[DFT (PBEsol)] tetragonal silver monoxide, +3% biaxial strain parallel to (100), zero out-of-plane strain: strain energy = 10.73 meV/atom, average in-plane stress (σ_xx + σ_yy)/2 (tensile > 0) = 4.469 GPa
[GFN1-xTB (tight binding)] hexagonal-diamond Ge (P63/mmc), -2.25% uniaxial strain along [11-20], other dimensions held: strain energy = 4.835 meV/atom, uniaxial stress (tension positive) = -2.925 GPa